{"compound": "ordered Ta0.5Nb0.5I3Br", "space_group": "No. 5", "system": "+1.5% [010] uniaxial strain, lateral dimensions fixed", "method": "rVV10", "calculated smallest direct gap [eV]": 0.451}
{"compound": "Ag2SiSe3", "space_group": "No. 9", "system": "under 6 GPa pressure", "method": "r2SCAN", "calculated smallest direct gap [eV]": 1.798}